First-principles data

W2SeTe3 (P-3m1), P substituting for Se, 1 in 8
functional: HSE06
calculated gap between filled and empty levels: 0.000 eV

ordered PtSSe0.25Te0.75 (Cm, monoclinic)
functional: HSE06
calculated gap between filled and empty levels: 0.000 eV